DFT results

NaCu2NbS4 [P-42m, No. 111] was studied in r²SCAN+rVV10, where its formation energy equals -0.9 eV/atom. Within a calculation of effective masses (r²SCAN on HSE06's structure, without spin-orbit coupling), SnGe2O6 [P-31m, No. 162] is found to have a mean hole effective mass m_h* of 3.81 mₑ, an electron DOS mass of 0.23 mₑ, a lightest principal electron mass of 0.24 mₑ, a largest principal value of the conduction-band effective mass tensor of 0.24 mₑ, an energy separation to the next conduction band at the CBM of 5.00 eV and a hole density-of-states effective mass of 17.36 mₑ. Within r²SCAN+rVV10, InF3·3H2O [Pc, No. 7] is found to have a formation energy of -1.6 eV/atom. Ba2Sr2Hg [I4/mmm, No. 139] was studied in GGA-PBEsol, where its net magnetization equals 0.0 μB/atom. Li8OF3 [R-3m, No. 166] was studied in GGA-PBE, where its density equals 1.40 g cm⁻³, its energy relative to competing phases equals 81 meV atom⁻¹, its E_coh equals 3.48 eV/atom and its electronic DOS g(E_F) equals 0.13 per eV per atom. YNiC [P4_2/mmc, No. 131] was studied in r²SCAN, at 300 K with vibrations, where its r2SCAN volume at room temperature including vibrational effects equals 15.23 A^3/atom. Within r²SCAN+D4, Sc2O2ICl [Pmm2, No. 25] is found to have an electron DOS mass of 3.24 mₑ, a minimum interband spacing to the next-higher band over near-edge electron states of 0.32 eV, a lightest principal electron mass of 0.78 mₑ, an energy separation to the next conduction band at the CBM of 0.40 eV, a hole density-of-states effective mass of 2.76 mₑ and a smallest energy separation to the next band among states near the valence band maximum of 1.74 eV. LaTiNbO6 [P2_12_12_1, No. 19] was studied in r²SCAN, where its formation energy equals -3.4 eV/atom. Ta2Te3 [C2/m, No. 12] was studied in r²SCAN, where its α_sol (flat surface) equals 60 %, its −Re(ε)/Im(ε) at a wavelength of 633 nm equals 0.00, its reflectance at 633 nm equals 41 % and its daylight transmittance at a film thickness of 10 nm equals 36 %. Within r²SCAN+rVV10, La3Cu4P4O2 [I4/mmm] is found to have a net magnetization of 0.0 μB/atom. Within r²SCAN+rVV10, Sr2H2IBr [P4/nmm, No. 129] is found to have a theoretical band gap E_g of 3.9 eV. HgCdCr2O8 [C2/m, No. 12] was studied in r²SCAN+rVV10, where its net magnetization equals 0.0 μB/atom. Within HSE06, Li2BeH4 [Pc, No. 7] is found to have a theoretical band gap E_g of 5.5 eV. Within r²SCAN+rVV10, BeThN2 [R-3m, No. 166] is found to have a formation energy of -1.5 eV/atom. Within r²SCAN, SrNiSi2 [Cmcm] is found to have a photon-energy span of the hyperbolic band of 0.00 eV, a metric chroma (C*) of 5, a CIELAB L* of 68, a color coordinate a* of 5, a color coordinate b* of 1 and a smallest principal plasma frequency ħω_p of 3.47 eV. Within r²SCAN+rVV10, NaPH2S4 [P2_1, No. 4] is found to have a formation energy of -0.5 eV/atom.